crystal; space group; system; functional; remark; result
amorphous HfO2 surface at a coverage of 6.7 OH per nm²; -; "N atom (in C12H33HfN4; bonded to H, 2 C and Hf) of reacted Hf(NEtMe)4 (turned into C12H33HfN4 (with H from the slab, on O)), coverage 0.42 per nm²"; HSE06 ΔSCF on r2SCAN+rVV10 geometries; "its lab check passed, but had no case like this; one small patch, and a learned potential made the glass; other products may be lower"; N 1s BE (vs. E_vac of the adsorbate-free surface, one-point calibration to experiment) 404.07 eV
magnesia (MgO); Fm-3m; cadmium replacing magnesium, charge +1, spin 1/2, about D2h symmetry, nucleus: Mg with 6 O at 2.06 to 2.15 Å, 2.15 Å from the atom with the most spin, mean of 4 alike; HSE06; -; "²⁵Mg nuclear quadrupole coupling constant 1.56 MHz; asymmetry parameter η 0.76; site spin magnetisation (Voronoi-cell integration) -0.004 electrons; p contribution to the site's PAW-sphere spin magnetisation -0.001 electrons"
silicon carbodiimide nitride (Si2CN4); Aea2; tungsten replacing carbon; DD-RSH-CAM; "spin-orbit coupling matters here, and is left out; less sure for a partly filled d or f shell; the carriers may be the host's own; a charge may not be stable"; "(-2/-3) thermodynamic transition level above the valence band edge 5.87 eV; (-2/-3) thermodynamic transition level below the conduction band edge 1.59 eV; (-3/-4) thermodynamic transition level above the valence band edge 6.95 eV; (-3/-4) thermodynamic transition level below the conduction band edge 0.50 eV"
IGZO (InGaZnO4); P2/m; tungsten replacing indium, Ga and Zn ordered in rows, charge +1, spin 1, on the In site with 6 O at a mean 2.19 Å, about C2h symmetry; HSE06; sensitive to the k-mesh; "summed spin population Σρ(Ga) 0.01 electrons; summed spin population Σρ(In) 0.07 electrons; summed spin population Σρ(O) 0.38 electrons; summed spin population Σρ(W) 1.54 electrons; summed spin population Σρ(Zn) 0.01 electrons"
amorphous In-Ga-Zn-O (In:Ga:Zn = 1:4:1); -; "H atom (neighbours Ga at 1.60 Å (which has 4 O); nearest O at 2.78 and 2.80 Å) at an O vacancy holding one H (charge +1; as H on metal; the missing O was bonded to 1 In and 2 Ga; nearest metals Ga at 2.1 Å, In at 2.5 Å, Ga at 2.6 Å, Ga at 3.2 Å and Ga at 3.4 Å)"; HSE06 on r2SCAN geometries; "such values missed their lab check, which had only other elements; a learned potential made the glass"; "²H quadrupole coupling C_Q (eQV_zz/h) 0.069 MHz; electric field gradient asymmetry parameter 0.03"
La/Sc co-doped CaTiO3 perovskite (1 La replacing Ca and 1 Sc replacing Ti per 8 f.u.); -; one quasi-random cell, stress-free, space group P1, pseudocubic axes a ≤ b ≤ c; r2SCAN+rVV10; "this method missed its lab check; the perovskite cell's tilts and polarity may come from its cation order; functionals disagree on how polar it is; the cell is polar, so this may be a frozen ferroelectric's response"; "soft-mode frequency ωs in the a direction 32 cm-1; soft-mode frequency along the b axis 81 cm-1; soft TO mode frequency for E ∥ c 104 cm-1; relative weight of the soft mode in the phonon part of the permittivity (E ∥ a) 0.84; soft-mode share of the b-axis lattice permittivity 0.36; ratio of the soft-mode dielectric strength to the ionic permittivity along c 0.13"
metallic rhodium (Rh); Fm-3m; rhenium atoms randomly occupying rhodium lattice sites, 2.9 per 100 lattice sites; PBEsol; -; "typical Re–Re nearest-neighbor distance 4.16 Å; typical nearest-neighbor distance from Re to Rh 2.63 Å; typical Rh–Rh nearest-neighbor distance 2.66 Å"
adsorbate-free Ag(111) surface; -; ordered monolayer of the carboxylic acid C3H6O2 (R-COOH → RCOO* + ½ H2, R = ethyl), 3.97 molecules per nm², 2 per cell; optB88-vdW on rev-vdW-DF2 geometries; "not checked against measurements; noisy by about 0.05 eV"; substrate work function before coating 4.81 eV